{"formula": "Cd₂Hg₂ZnS₅", "sg": "I4̄m2", "case": "-1.5% biaxial strain in the (001) plane", "xc": "HSE", "calculated E_gap [eV]": 1.5}
{"formula": "CoPt₃", "sg": "Pm3̄m", "case": "-1.5% biaxial strain in the (001) plane", "xc": "PBEsol+DMFT", "calculated E_gap [eV]": 0.0}
{"formula": "Mg₂PbGeAs₄", "sg": "I4̄", "xc": "HSE", "wavenumber of the lowest-lying optical phonon at the Brillouin zone centre (negative if imaginary) [cm-1]": 61.12}
{"formula": "HfSnS₃Se", "sg": "Pm", "case": "on the lattice of TiSnS3Se", "xc": "HISS", "calculated E_gap [eV]": 0.7}